Calculated properties

crystal	symmetry	method	remark	formation enthalpy [eV/atom]
Ga3Al2P4Sb	R3m	TM	doubtful: the cell isn't fully relaxed	-0.3
BaMgCu$_{2}$V$_{2}$O$_{8}$	P$\bar{3}$	DFT-HSE06	-	-2.3
LiIn2AsTe2	I-4m2	r2SCAN+D4	-	-0.6
Li$_{3}$BrICl	Cc	DFT-PBEsol	-	-1.6